DFT results

Task: estimate the RPBE on r²SCAN geometries result for Co diffusing interstitially in iridium oxide (IrO2) (P42/mnm) (remark: not checked against measurements).
Answer: migration energy along [001] 0.31 eV, migration barrier in all three dimensions 2.18 eV and dissolution energy of Co at the rate-limiting saddle point (reference: bulk cobalt) 2.92 eV

Q: What does optB86b-vdW on r²SCAN geometries give for vacancy-mediated migration of Be in titanium silicon carbide (Ti3SiC2) (P63/mmc) (substitutional on the Si site, paired with V_Si) (remark: not checked against measurements; activation energies built on it missed their lab check)?
A: The migration barrier within the (001) plane is 0.81 eV and the maximum saddle-point energy of the dopant-moving jumps, with the lowest dopant–vacancy pair as zero is 0.71 eV.

Task: estimate the RPBE result for diffusion of the pair of substitutional S and a vacancy on Cu sites along the Σ5 (310)[001] symmetric tilt grain boundary in θ-CuAl2 (remark: not checked against measurements; the defect's lowest form includes an antisite, and might come apart; a path might leave an antisite behind; a lower path may exist).
Answer: migration energy along [1-30] 2.42 eV, lowest activation energy for migration along the boundary minus that in the bulk 0.19 eV and migration barrier in the easiest direction minus the bulk's, plus the segregation energy -0.60 eV

Q: What does RPBE give for diffusion of the interstitial O along the coincidence interface of tetragonal WSi2(110) with N-terminated TiN(111) (domain-matched at 4:9 surface unit cells, 0.2° twist, TiN carrying strains of 1.2% and 0.4%) (remark: the same calculation in r2SCAN missed its lab check; an idealized interface; some host atoms leave their sites in the lowest form)?
A: The migration energy along [-111] is 1.33 eV, the activation energy for in-plane migration normal to [-111] is 1.33 eV, the lowest activation energy for migration along the boundary minus that in the bulk is 0.45 eV and the migration barrier in the easiest direction minus the bulk's, plus the segregation energy is -3.34 eV.

Task: estimate the r2SCAN result for Ti migration by the vacancy mechanism in MoP (P-6m2) (on Mo's site, paired with a vacancy of Mo) (remark: not checked against measurements; a structure wasn't relaxed in its final electronic state; a saddle isn't fully relaxed; activation energies built on it missed their lab check).
Answer: migration barrier within the (001) plane 3.98 eV, upper-bound activation energy for migration in three dimensions 5.33 eV and maximum saddle-point energy of the dopant-moving jumps, with the lowest dopant–vacancy pair as zero 2.83 eV

Task: estimate the RPBE on r²SCAN geometries result for vacancy-mediated migration of Ru in tantalum nitride (TaN) (P-62m) (substitutional on the Ta site, paired with V_Ta) (remark: not checked against measurements; activation energies built on it missed their lab check).
Answer: migration energy along [001] 3.20 eV, upper-bound activation energy for migration in three dimensions 4.42 eV and maximum saddle-point energy of the dopant-moving jumps, with the lowest dopant–vacancy pair as zero 1.59 eV

Task: estimate the PBEsol on r²SCAN geometries result for Mn diffusing interstitially in hafnium carbide (HfC) (Fm-3m) (remark: not checked against measurements).
Answer: migration barrier in all three dimensions 1.03 eV and dissolution energy of Mn at the rate-limiting saddle point (reference: bulk manganese) 7.61 eV

Task: estimate the RPBE result for diffusion of the pair of substitutional Cr and a vacancy on Ni sites in bulk CsCl-type NiAl (remark: not checked against measurements).
Answer: activation barrier for migration 2.48 eV